According to r2SCAN meta-GGA, the (312) surface plane of monoclinic V-Co-Pd compound VCo₃Pd₂ (#12) has a surface energy of 1.87 J/m².
According to r2SCAN meta-GGA, the (041) surface plane of orthorhombic Rb-Cd-In-Bi compound RbCdInBi₂ (#67) has a surface energy of 0.31 J/m².